Computed values

[AMSET without the carriers' screening of phonons (r²SCAN's bands fitted to HSE06's, with spin-orbit coupling)] Pb₄Te₂SeS (space group R-3m), temperature: 300, bands: hse06, carriers: electrons, doping: 19: n-type Seebeck coefficient S (10¹⁹ cm⁻³, 300 K, AMSET) = -113 μV/K, maximum n-type power factor at 300 K (AMSET) = 9.9 μW/(cm K²), peak n-type thermoelectric power factor S²σ at 300 K along the most favorable axis, from AMSET = 9.9 μW/(cm K²), n-type power factor anisotropy at 300 K (AMSET, best-axis peak over worst-axis value at the same doping) = 1.0, peak dimensionless figure of merit for electron carriers at 300 K with an assumed phonon thermal conductivity κph = 0.24
[AMSET without the carriers' screening of phonons (r²SCAN's bands fitted to HSE06's, with spin-orbit coupling)] Cu9Sc5Se12 (space group P31m), temperature: 300, bands: hse06, carriers: electrons, doping: 19: n-type Seebeck coefficient S (10¹⁹ cm⁻³, 300 K, AMSET) = -377 μV/K, maximum n-type power factor at 300 K (AMSET) = 12.3 μW/(cm K²), peak n-type thermoelectric power factor S²σ at 300 K along the most favorable axis, from AMSET = 18.2 μW/(cm K²), n-type power factor anisotropy at 300 K (AMSET, best-axis peak over worst-axis value at the same doping) = 21.8, peak dimensionless figure of merit for electron carriers at 300 K with an assumed phonon thermal conductivity κph = 0.30
[AMSET without the carriers' screening of phonons (r²SCAN's bands fitted to HSE06's, with spin-orbit coupling)] TiCu₄Se₄ (space group R3m), temperature: 300, bands: hse06, carriers: electrons, doping: 19: n-type Seebeck coefficient S (10¹⁹ cm⁻³, 300 K, AMSET) = -170 μV/K, maximum n-type power factor at 300 K (AMSET) = 9.2 μW/(cm K²), peak n-type thermoelectric power factor S²σ at 300 K along the most favorable axis, from AMSET = 11.8 μW/(cm K²), n-type power factor anisotropy at 300 K (AMSET, best-axis peak over worst-axis value at the same doping) = 1.5, peak dimensionless figure of merit for electron carriers at 300 K with an assumed phonon thermal conductivity κph = 0.23
[AMSET without the carriers' screening of phonons (r²SCAN's bands fitted to HSE06's, with spin-orbit coupling)] Te₅S (space group C2), temperature: 300, bands: hse06, carriers: electrons, doping: 19: n-type Seebeck coefficient S (10¹⁹ cm⁻³, 300 K, AMSET) = -174 μV/K, maximum n-type power factor at 300 K (AMSET) = 15.3 μW/(cm K²), peak n-type thermoelectric power factor S²σ at 300 K along the most favorable axis, from AMSET = 17.7 μW/(cm K²), n-type power factor anisotropy at 300 K (AMSET, best-axis peak over worst-axis value at the same doping) = 1.5, peak dimensionless figure of merit for electron carriers at 300 K with an assumed phonon thermal conductivity κph = 0.33
[AMSET without the carriers' screening of phonons (r²SCAN's bands fitted to HSE06's, with spin-orbit coupling)] cubic trilithium bismuthide (space group Fm-3m), temperature: 300, bands: hse06, carriers: electrons, doping: 19: n-type Seebeck coefficient S (10¹⁹ cm⁻³, 300 K, AMSET) = -237 μV/K, maximum n-type power factor at 300 K (AMSET) = 9.9 μW/(cm K²), peak n-type thermoelectric power factor S²σ at 300 K along the most favorable axis, from AMSET = 9.9 μW/(cm K²), n-type power factor anisotropy at 300 K (AMSET, best-axis peak over worst-axis value at the same doping) = 1.0, peak dimensionless figure of merit for electron carriers at 300 K with an assumed phonon thermal conductivity κph = 0.23
[AMSET without the carriers' screening of phonons (r²SCAN's bands fitted to HSE06's, with spin-orbit coupling)] GaInTeSe (space group R3m), temperature: 300, bands: hse06, carriers: electrons, doping: 19: n-type Seebeck coefficient S (10¹⁹ cm⁻³, 300 K, AMSET) = -245 μV/K, maximum n-type power factor at 300 K (AMSET) = 17.3 μW/(cm K²), peak n-type thermoelectric power factor S²σ at 300 K along the most favorable axis, from AMSET = 18.8 μW/(cm K²), n-type power factor anisotropy at 300 K (AMSET, best-axis peak over worst-axis value at the same doping) = 1.1, peak dimensionless figure of merit for electron carriers at 300 K with an assumed phonon thermal conductivity κph = 0.39
[AMSET without the carriers' screening of phonons (r²SCAN's bands fitted to HSE06's, with spin-orbit coupling)] Sn₃Co₄YSb₉ (space group R3), temperature: 300, bands: hse06, carriers: electrons, doping: 19: n-type Seebeck coefficient S (10¹⁹ cm⁻³, 300 K, AMSET) = -300 μV/K, maximum n-type power factor at 300 K (AMSET) = 32.6 μW/(cm K²), peak n-type thermoelectric power factor S²σ at 300 K along the most favorable axis, from AMSET = 34.9 μW/(cm K²), n-type power factor anisotropy at 300 K (AMSET, best-axis peak over worst-axis value at the same doping) = 1.3, peak dimensionless figure of merit for electron carriers at 300 K with an assumed phonon thermal conductivity κph = 0.63
[AMSET without the carriers' screening of phonons (r²SCAN's bands fitted to HSE06's, with spin-orbit coupling)] HgAg₂SiTe₄ (space group I-4), temperature: 300, bands: hse06, carriers: electrons, doping: 19: n-type Seebeck coefficient S (10¹⁹ cm⁻³, 300 K, AMSET) = -70 μV/K, maximum n-type power factor at 300 K (AMSET) = 3.4 μW/(cm K²), peak n-type thermoelectric power factor S²σ at 300 K along the most favorable axis, from AMSET = 3.5 μW/(cm K²), n-type power factor anisotropy at 300 K (AMSET, best-axis peak over worst-axis value at the same doping) = 1.1, peak dimensionless figure of merit for electron carriers at 300 K with an assumed phonon thermal conductivity κph = 0.09
[AMSET (r²SCAN's bands fitted to HSE06's, with spin-orbit coupling)] diboron trioxide (space group Cmcm): n-type Seebeck coefficient S (10¹⁹ cm⁻³, 300 K, AMSET) = -367 μV/K, polar optical phonon scattering rate of electrons in the pure crystal at 300 K = 16.2 per ps, AMSET n-type conductivity at 300 K for n = 10¹⁹ cm⁻³ = 26 S/cm
[AMSET without the carriers' screening of phonons (r²SCAN's bands fitted to HSE06's, with spin-orbit coupling)] TiCu₃Te₃I (space group R3m), temperature: 300, bands: hse06, carriers: electrons, doping: 19: n-type Seebeck coefficient S (10¹⁹ cm⁻³, 300 K, AMSET) = -478 μV/K, maximum n-type power factor at 300 K (AMSET) = 17.5 μW/(cm K²), peak n-type thermoelectric power factor S²σ at 300 K along the most favorable axis, from AMSET = 19.0 μW/(cm K²), n-type power factor anisotropy at 300 K (AMSET, best-axis peak over worst-axis value at the same doping) = 1.3, peak dimensionless figure of merit for electron carriers at 300 K with an assumed phonon thermal conductivity κph = 0.44
[AMSET without the carriers' screening of phonons (r²SCAN's bands fitted to HSE06's, without spin-orbit coupling)] ordered Sn₀.₅Ge₀.₅Te (space group R3m), temperature: 300, bands: hse06, carriers: electrons, doping: 19: n-type Seebeck coefficient S (10¹⁹ cm⁻³, 300 K, AMSET) = -231 μV/K
[AMSET without the carriers' screening of phonons (r²SCAN's bands fitted to HSE06's, with spin-orbit coupling)] MgAs₂Te₂Se₂ (space group R-3m), temperature: 300, bands: hse06, carriers: electrons, doping: 19: n-type Seebeck coefficient S (10¹⁹ cm⁻³, 300 K, AMSET) = -276 μV/K, maximum n-type power factor at 300 K (AMSET) = 45.9 μW/(cm K²), peak n-type thermoelectric power factor S²σ at 300 K along the most favorable axis, from AMSET = 46.4 μW/(cm K²), n-type power factor anisotropy at 300 K (AMSET, best-axis peak over worst-axis value at the same doping) = 1.0, peak dimensionless figure of merit for electron carriers at 300 K with an assumed phonon thermal conductivity κph = 0.55
[AMSET without the carriers' screening of phonons (r²SCAN's bands fitted to HSE06's, with spin-orbit coupling)] IrCo₃Ge₃Sb₆Te₃ (space group R-3), temperature: 300, bands: hse06, carriers: electrons, doping: 19: n-type Seebeck coefficient S (10¹⁹ cm⁻³, 300 K, AMSET) = -271 μV/K, maximum n-type power factor at 300 K (AMSET) = 27.5 μW/(cm K²), peak n-type thermoelectric power factor S²σ at 300 K along the most favorable axis, from AMSET = 34.7 μW/(cm K²), n-type power factor anisotropy at 300 K (AMSET, best-axis peak over worst-axis value at the same doping) = 1.5, peak dimensionless figure of merit for electron carriers at 300 K with an assumed phonon thermal conductivity κph = 0.52
[AMSET without the carriers' screening of phonons (r²SCAN's bands fitted to HSE06's, with spin-orbit coupling)] AgHg2AlTe4 (space group I-4), temperature: 300, bands: hse06, carriers: electrons, doping: 19: n-type Seebeck coefficient S (10¹⁹ cm⁻³, 300 K, AMSET) = -56 μV/K, maximum n-type power factor at 300 K (AMSET) = 2.9 μW/(cm K²), peak n-type thermoelectric power factor S²σ at 300 K along the most favorable axis, from AMSET = 3.0 μW/(cm K²), n-type power factor anisotropy at 300 K (AMSET, best-axis peak over worst-axis value at the same doping) = 1.2, peak dimensionless figure of merit for electron carriers at 300 K with an assumed phonon thermal conductivity κph = 0.08
[AMSET without the carriers' screening of phonons (r²SCAN's bands fitted to HSE06's, with spin-orbit coupling)] Sn₂Mg₇Sb₂ (space group R-3m), temperature: 300, bands: hse06, carriers: electrons, doping: 19: n-type Seebeck coefficient S (10¹⁹ cm⁻³, 300 K, AMSET) = -240 μV/K, maximum n-type power factor at 300 K (AMSET) = 17.9 μW/(cm K²), peak n-type thermoelectric power factor S²σ at 300 K along the most favorable axis, from AMSET = 23.4 μW/(cm K²), n-type power factor anisotropy at 300 K (AMSET, best-axis peak over worst-axis value at the same doping) = 3.7, peak dimensionless figure of merit for electron carriers at 300 K with an assumed phonon thermal conductivity κph = 0.40
[AMSET without the carriers' screening of phonons (r²SCAN's bands fitted to HSE06's, with spin-orbit coupling)] PbIn₃Ni₄Zr₄Li₃ (space group R3m), temperature: 300, bands: hse06, carriers: electrons, doping: 19: n-type Seebeck coefficient S (10¹⁹ cm⁻³, 300 K, AMSET) = -385 μV/K, maximum n-type power factor at 300 K (AMSET) = 43.4 μW/(cm K²), peak n-type thermoelectric power factor S²σ at 300 K along the most favorable axis, from AMSET = 55.2 μW/(cm K²), n-type power factor anisotropy at 300 K (AMSET, best-axis peak over worst-axis value at the same doping) = 2.9, peak dimensionless figure of merit for electron carriers at 300 K with an assumed phonon thermal conductivity κph = 0.83
[AMSET without the carriers' screening of phonons (r²SCAN's bands fitted to HSE06's, with spin-orbit coupling)] Ti₂HgCu₆Se₈ (space group P-4m2), temperature: 300, bands: hse06, carriers: electrons, doping: 19: n-type Seebeck coefficient S (10¹⁹ cm⁻³, 300 K, AMSET) = -518 μV/K, maximum n-type power factor at 300 K (AMSET) = 0.3 μW/(cm K²), peak n-type thermoelectric power factor S²σ at 300 K along the most favorable axis, from AMSET = 0.6 μW/(cm K²), n-type power factor anisotropy at 300 K (AMSET, best-axis peak over worst-axis value at the same doping) = 3.7, peak dimensionless figure of merit for electron carriers at 300 K with an assumed phonon thermal conductivity κph = 0.01
[AMSET (r²SCAN's bands fitted to HSE06's, with spin-orbit coupling)] SnCd₂GeO₆ (space group R3), temperature: 300, bands: hse06, carriers: electrons, doping: 19: n-type Seebeck coefficient S (10¹⁹ cm⁻³, 300 K, AMSET) = -110 μV/K, maximum n-type power factor at 300 K (AMSET) = 3.5 μW/(cm K²), peak n-type thermoelectric power factor S²σ at 300 K along the most favorable axis, from AMSET = 3.5 μW/(cm K²), n-type power factor anisotropy at 300 K (AMSET, best-axis peak over worst-axis value at the same doping) = 1.0, peak dimensionless figure of merit for electron carriers at 300 K with an assumed phonon thermal conductivity κph = 0.09
[AMSET without the carriers' screening of phonons (r²SCAN's bands fitted to HSE06's, with spin-orbit coupling)] Co₃Sn₃Ge₃IrTe₆ (space group R-3), temperature: 300, bands: hse06, carriers: electrons, doping: 19: n-type Seebeck coefficient S (10¹⁹ cm⁻³, 300 K, AMSET) = -370 μV/K, maximum n-type power factor at 300 K (AMSET) = 31.0 μW/(cm K²), peak n-type thermoelectric power factor S²σ at 300 K along the most favorable axis, from AMSET = 34.6 μW/(cm K²), n-type power factor anisotropy at 300 K (AMSET, best-axis peak over worst-axis value at the same doping) = 1.2, peak dimensionless figure of merit for electron carriers at 300 K with an assumed phonon thermal conductivity κph = 0.56
[AMSET without the carriers' screening of phonons (r²SCAN's bands fitted to HSE06's, with spin-orbit coupling)] TaHfCu₆Te₇I (space group R3m), temperature: 300, bands: hse06, carriers: electrons, doping: 19: n-type Seebeck coefficient S (10¹⁹ cm⁻³, 300 K, AMSET) = -464 μV/K, maximum n-type power factor at 300 K (AMSET) = 14.5 μW/(cm K²), peak n-type thermoelectric power factor S²σ at 300 K along the most favorable axis, from AMSET = 15.6 μW/(cm K²), n-type power factor anisotropy at 300 K (AMSET, best-axis peak over worst-axis value at the same doping) = 1.1, peak dimensionless figure of merit for electron carriers at 300 K with an assumed phonon thermal conductivity κph = 0.37
[AMSET without the carriers' screening of phonons (r²SCAN's bands fitted to HSE06's, with spin-orbit coupling)] AlAuTi (space group F-43m), temperature: 300, bands: hse06, carriers: electrons, doping: 19: n-type Seebeck coefficient S (10¹⁹ cm⁻³, 300 K, AMSET) = -349 μV/K, maximum n-type power factor at 300 K (AMSET) = 47.7 μW/(cm K²), peak n-type thermoelectric power factor S²σ at 300 K along the most favorable axis, from AMSET = 47.7 μW/(cm K²), n-type power factor anisotropy at 300 K (AMSET, best-axis peak over worst-axis value at the same doping) = 1.0, peak dimensionless figure of merit for electron carriers at 300 K with an assumed phonon thermal conductivity κph = 0.87
[AMSET (r²SCAN's bands fitted to HSE06's, without spin-orbit coupling)] Mg₄GeO₆ (space group R-3m), temperature: 300, bands: hse06, carriers: electrons, doping: 19: n-type Seebeck coefficient S (10¹⁹ cm⁻³, 300 K, AMSET) = -147 μV/K, maximum n-type power factor at 300 K (AMSET) = 2.8 μW/(cm K²), peak n-type thermoelectric power factor S²σ at 300 K along the most favorable axis, from AMSET = 3.1 μW/(cm K²), n-type power factor anisotropy at 300 K (AMSET, best-axis peak over worst-axis value at the same doping) = 1.2, peak dimensionless figure of merit for electron carriers at 300 K with an assumed phonon thermal conductivity κph = 0.07
[AMSET without the carriers' screening of phonons (r²SCAN's bands fitted to HSE06's, with spin-orbit coupling)] InNaTe₂ (space group I-42d), temperature: 300, bands: hse06, carriers: electrons, doping: 19: n-type Seebeck coefficient S (10¹⁹ cm⁻³, 300 K, AMSET) = -131 μV/K, maximum n-type power factor at 300 K (AMSET) = 2.0 μW/(cm K²), peak n-type thermoelectric power factor S²σ at 300 K along the most favorable axis, from AMSET = 2.1 μW/(cm K²), n-type power factor anisotropy at 300 K (AMSET, best-axis peak over worst-axis value at the same doping) = 1.2, peak dimensionless figure of merit for electron carriers at 300 K with an assumed phonon thermal conductivity κph = 0.06
[AMSET (r²SCAN's bands fitted to HSE06's, with spin-orbit coupling)] GaGeO₂N (space group C2/m), temperature: 300, bands: hse06, carriers: electrons, doping: 19: n-type Seebeck coefficient S (10¹⁹ cm⁻³, 300 K, AMSET) = -117 μV/K, maximum n-type power factor at 300 K (AMSET) = 4.5 μW/(cm K²), peak n-type thermoelectric power factor S²σ at 300 K along the most favorable axis, from AMSET = 4.7 μW/(cm K²), n-type power factor anisotropy at 300 K (AMSET, best-axis peak over worst-axis value at the same doping) = 1.2, peak dimensionless figure of merit for electron carriers at 300 K with an assumed phonon thermal conductivity κph = 0.13